Simulation summary

Calculations on the (Sc_{Si}–B_{C}) defect complex in 4H-SiC (4H polytype, charge -1, spin 1/2, on the hexagonal site of C and the quasi-cubic site of Si, about Cs symmetry, nucleus: Sc with 3 C at 2.11 to 2.15 Å and 1 B at 2.15 Å, part of the defect, 2.15 Å from the atom with the most spin) with r²SCAN on HSE06 geometries (remark: transition-metal guests' couplings missed their lab check; the orbital term is left out, and may be large) yield a scandium-45 isotropic hyperfine constant of 265 MHz and an axial anisotropic part b of the scandium-45 hyperfine tensor (A∥ = a + 2b) of 33.0 MHz.